{"compound": "SiS2(110) [Ibam]/BaO(100) [Fm-3m], lattice match 2", "method": "r2SCAN+rVV10", "work of separation [J/m²]": 0.226, "smallest cross-interface atomic separation [Å]": 3.42, "dipole potential step across the interface [eV]": 0.299}
{"compound": "monolayer InOCl stacked on monolayer Sb2Te3", "method": "r2SCAN+rVV10 with HSE06 band edges", "remark": "this method failed a lab check: barrier for holes", "VBM of Sb2Te3 relative to InOCl [eV]": 3.47}
{"compound": "Cu(110) contact to monolayer GeS", "method": "r2SCAN+rVV10", "remark": "the sheet didn't stay whole", "rigid work of separation [J/m²]": 2.44, "out-of-plane spacing between the 2D layer and the electrode [Å]": 1.47, "contact work function [eV]": 4.46, "change in E_vac after adding the 2D layer [eV]": -0.0763}
{"compound": "ZrSi2(001) [Cmcm]/Li2PdO2(001) [Immm]", "method": "r2SCAN+rVV10", "remark": "this method failed a lab check: work of separation", "work of separation [J/m²]": 0.887}
{"compound": "CuBC4N4", "space_group": "P-43m", "method": "DFT (r2SCAN)", "atomic volume [Å³/atom]": 15.6}
{"compound": "WN(10-10) [P-6m2]/LaAsTe(001) [Pnma]", "method": "r2SCAN+rVV10", "smallest cross-interface atomic separation [Å]": 2.54, "dipole potential step across the interface [eV]": 1.15}
{"compound": "KCl(110) [Fm-3m]/CuInS2(110) [I-42d]", "method": "r2SCAN+rVV10", "work of separation [J/m²]": 0.451, "smallest cross-interface atomic separation [Å]": 2.55, "dipole potential step across the interface [eV]": -1.75}
{"compound": "Mo0.75W0.25S2 on PtSTe", "method": "r2SCAN+rVV10 with HSE06 band edges", "remark": "this method failed a lab check: barrier for holes", "VBM of PtSTe relative to Mo0.75W0.25S2 [eV]": 1.09}
{"compound": "interface of Ge with Si1−xGex (x = 0.65625), coherently strained to (110)-oriented Ge0.875Sn0.125", "method": "HSE06 + SOC", "CBM of Si0.34375Ge0.65625 relative to Ge [eV]": 0.0133, "VBM of Ge relative to Si0.34375Ge0.65625 [eV]": 0.171, "calculated E_g(Ge) [eV]": 0.335, "calculated E_g(Si0.34375Ge0.65625) [eV]": 0.519}
{"compound": "Im-3m Mo(100) on P63/mmc BaNiO3(10-10)", "method": "r2SCAN+rVV10 with HSE06 band edges", "remark": "this method failed a lab check: a barrier's change between two metals on one substrate", "barrier height Φ_Bn [eV]": 0.436, "barrier height Φ_Bp [eV]": 2.76}
{"compound": "TaN(11-20) [P-6m2]/TiSi(110) [Pnma], lattice match 2", "method": "r2SCAN+rVV10", "work of separation [J/m²]": 3.30, "smallest cross-interface atomic separation [Å]": 1.82, "contact potential difference V_CPD [eV]": 0.290}
{"compound": "Au(111) [Fm-3m]/RbLaO2(0001) [R-3m]", "method": "r2SCAN+rVV10", "remark": "this method failed a lab check: work of separation", "work of separation [J/m²]": 0.521}
{"compound": "interface of β-(AlxGa1−x)2O3 (x = 0.625) with β-(AlxGa1−x)2O3 (x = 0.25), coherently strained to (−201)-oriented β-Al1.25Ga0.75O3", "method": "a dielectric-dependent hybrid + SOC", "remark": "this method failed a lab check: barrier for holes", "VBM of β-Al1.25Ga0.75O3 relative to β-Al0.5Ga1.5O3 [eV]": -0.255}
{"compound": "Fd-3m Ge(110) on Fm-3m BaO(100), fit 2", "method": "r2SCAN+rVV10 with HSE06 band edges", "VBM of Ge relative to BaO [eV]": 2.02, "CBM of Ge relative to BaO [eV]": -0.532}
{"compound": "SiGe(110) [F-43m]/PtP2(100) [Pa-3]", "method": "r2SCAN+rVV10", "work of separation [J/m²]": 2.51, "smallest cross-interface atomic separation [Å]": 2.31, "dipole potential step across the interface [eV]": -0.449}
{"compound": "film of Sc(0001) on V2C(110) (ζ-Fe2N type)", "method": "r2SCAN+rVV10", "work of separation [J/m²]": 3.69, "work of adhesion (capped at twice the metal surface energy) [J/m²]": 3.00, "wetting angle [degrees]": 0, "vertical distance across the interface [Å]": 1.72}